Computed values

Compound & Space group & Case & Theory & Remark & Result \\
\hline
orthorhombic Hf$_{3}$V$_{2}$In & Cmmm, No. 65 & - & DFT (PBEsol) & - & lowest zone-center optical phonon frequency (negative if imaginary) 53.20 1/cm \\
WSSe & P-3m1 & -0.8% biaxial strain in the (0001) plane & DFT-LDA & - & strain energy 2.164 meV atom⁻¹; average in-plane normal stress (+ tensile, − compressive) -2.274 GPa \\
NbMoVCrC2 & P4mm & - & r2SCAN meta-GGA & - & density of states within about 0.4 eV of the Fermi energy 0.571 states/eV per atom; maximum zone-centre vibrational frequency of the computational cell 699.0 1/cm; mixing enthalpy with respect to P4mm NbMoCr$_{2}$C$_{2}$ and P4mm NbMoV$_{2}$C$_{2}$ -28.25 meV atom⁻¹ \\
orthorhombic La$_{3}$In$_{2}$ & Immm, No. 71 & - & HSE06 hybrid DFT & - & bulk modulus B$_{0}$ 42 GPa \\
orthorhombic ordered Ge$_{0.5}$Sn$_{0.5}$ & Pmma, No. 51 & - & sX-LDA & - & calculated band-gap energy 0.00 eV \\
HgTe & F-43m & -1% uniaxial strain along [111] & Stillinger-Weber (force field) & - & strain energy 0.487 meV atom⁻¹; tension-positive uniaxial stress -0.460 GPa \\
Na3Ag2F4Br & Cm & - & HSE06 hybrid DFT & doubtful: the cell and its end members may not have kept one structure & mixing enthalpy with respect to I4/m Ag$_{5}$F$_{4}$Br and I4/m Na$_{5}$F$_{4}$Br 4.092 meV atom⁻¹ \\
orthorhombic ordered Ga$_{0.5}$Al$_{0.5}$Se & Pnma, No. 62 & - & TASK & - & average electron effective mass 0.47 mₑ \\